First-principles data

compound; space group; theory; mean electron mass [m_e]
MgCdHgTe3; C222_1; SG4; 0.07
LiZn2SbSe4; I-42m; r²SCAN; 0.77
CH4N2Se; Pmc2_1; LDA; 1.69
Sr2LiAuO4; P4/mmm; MS-PBEl; 1.02